Simulation summary

Within HSE06, the Cl–Se complex (Clᵢ–Se_Si) in diamond cubic Si (charge 0, spin 1/2, about Cs symmetry, nucleus: Cl with 1 Si at 2.06 Å, part of the defect, 3.03 Å from the atom with the most spin) (remark: probably depends on the cell's size; sensitive to the k-mesh) is found to have a C_Q(³⁵Cl) of -29.2 MHz, an electric field gradient asymmetry parameter of 0.21, a Voronoi atomic spin population ρ of 0.017 electrons, an atomic s spin population ρ_s (PAW sphere) of 0.001 electrons, a site-projected net spin of p character (PAW sphere) of 0.001 electrons and an atomic d spin population ρ_d (PAW sphere) of 0.001 electrons.

Within r2SCAN on HSE06 geometries, the Mg–Cl complex (Mg_Si–Cl_C) in 4H-SiC (4H polytype, charge 0, spin 1/2, on the hexagonal site of C and the quasi-cubic site of Si, about C1 symmetry, nucleus: Cl with 3 Si at 2.21 to 2.47 Å and 1 Mg at 2.32 Å, part of the defect, 2.47 Å from the atom with the most spin) (remark: the sign means little, as η is near 1) is found to have a C_Q(³⁵Cl) of 18.2 MHz.